Calculated properties

r2SCAN+rVV10 predicts that a film of orthorhombic hafnium disilicide (021) on delafossite PtCoO2(0001) has an interface separation energy of 5.88 J m-2, a shortest interatomic distance across the interface of 2.18 angstrom and a ΔΦ (film relative to the substrate) of -0.332 eV.
r2SCAN+rVV10 predicts that a film of marcasite-type nickel diantimonide (010) on trigonal Sb2Te(0001) has an interface separation energy of 0.512 J m-2, a shortest interatomic distance across the interface of 3.06 angstrom and a ΔΦ (film relative to the substrate) of 0.586 eV.